Simulation summary

r²SCAN+rVV10 run on hydroxylated α-Al2O3(0001), with 15.3 bridging OH per nm², reaction (O)2AlMe* + H2O → (O)2Al(OH)* + CH4 (co-reactant's ligand exchange; following O-H* + AlMe3 → O-AlMe2* + CH4 and then O-H* + O-AlMe2* → (O)2AlMe* + CH4; the grafted Al is bonded to two O and one OH of the surface), 1.37 nm² cell finished: Bader charge of the reacting Al atom at the transition state = 2.57 e, Bader charge of the reacting C atom at the transition state = -0.56 e, Bader charge of the reacting O atom at the transition state = -1.30 e, Bader charge of the reacting H atom at the transition state = 0.47 e
r²SCAN+rVV10 run on bare AlN(10-10), reaction WF6 → WF5* + F* (dissociative adsorption), 0.93 nm² cell finished: Bader charge of the reacting Al atom at the transition state = 2.52 e, Bader charge of the reacting N atom at the transition state = -1.82 e, Bader charge of the reacting W atom at the transition state = 3.21 e, Bader charge of the reacting F atom at the transition state = -0.84 e
r²SCAN+rVV10 run on (110) face of AlAs, otherwise bare, reaction AsH3(g) + Cl* → AsH2* + HCl(g) (exchange with a surface group; the molecule's H atom bonds to the surface group's Cl atom, and the rest of the molecule stays on the surface) at a surface Al atom, H adsorbed on a neighboring As atom, simulation cell of 1.36 nm² (remark: the saddle may be that of another motion; charges from the smooth valence density) finished: Bader charge of the reacting Al atom at the transition state = 1.98 e, Bader charge of the reacting Cl atom at the transition state = -0.41 e, Bader charge of the reacting As atom at the transition state = -0.16 e, Bader charge of the reacting H atom at the transition state = 0.36 e